DFT results

Cr₂Ba₃S₆ [R3̄c] by r²SCAN (remark: not the ground state) → theoretical largest energy gap near the Fermi level 1.222 eV, theoretical ε(lowest unoccupied) − ε(highest occupied) 1.222 eV
Au2Ag8Zn, (001) film, about 12 Å thick (on the ordered crystal's own axes) by HSE → E_vac − EF 4.2 eV
Mn3Rh, (111) film, about 8 Å thick, with Ir for the outermost Mn by HSEsol → E_vac − EF 5.3 eV
Cd₂Mg₂STe₃ [Cm], (0 1 0) slab, 11.1 Å film by TASK → electron affinity 2.7 eV
Hf3TaPt4Si4 [Pm] by r²SCAN → heat of formation -1.1 eV atom⁻¹
WMoS3Te [R3m], neutral S vacancy (site 3 of 3), 24-atom cell by r2SCAN+rVV10 → M_tot per cell 0.000 μ_B, maximum atom-resolved spin moment 0.000 μ_B
Al₅Ni₃PtCo [P4mm], substitutional gallium on the aluminum site (site 5 of 5), 1 in 20 by r2SCAN+rVV10 → ΔE_sub 0.6 eV
RaSrCdSb2 [Cmc21] by LAK (remark: doubtful: it includes the strain energy of another functional's geometry) → heat of formation -0.9 eV atom⁻¹
Rh₅Ir₄ [I4/mmm], (1 0 0) slab, 8.1 Å film by PET-OMat-S (machine-learned potential) → γ_surf 2.5 J m⁻²
In₃Hf₂Mg [Cmmm], (1 0 0) slab, 4.2 Å film by HSE → density of electronic states g(E) within roughly 0.2 eV on either side of the Fermi level 0.737 states/eV per atom
cobalt (Co) [P6/mmm], (0001) slab, 10.4 Å film by MEAM (force field) → γ_surf 2.1 J m⁻²; vs measured: Co (phase not stated): mean surface energy = 2.282 J/m² (high temperature, printed temperature unit doubtful)
GaCu₂RhSc₄ [R3̄m], (101̄0) slab, 5.3 Å film by r²SCAN → γ_surf 1.6 J m⁻²
LaPSe [Pnma], (0 1 0) slab, 11.6 Å film by r2SCAN+rVV10 → E_vac − EF 4.3 eV
MnLiSb [P4/nmm], substitutional selenium on the antimony site, 1 in 8 by HSE (remark: doubtful) → M_tot per cell 0.000 μ_B, maximum atom-resolved spin moment 4.358 μ_B
RuMgAs [P6̄2m], (101̄0) slab, 5.8 Å film by r2SCAN+SOC → γ_surf 1.5 J m⁻²
rock-salt indium monoselenide [Fm3̄m] by DFT-LDA → density of electronic states g(E) within roughly 0.4 eV on either side of the Fermi level 0.448 states/eV per atom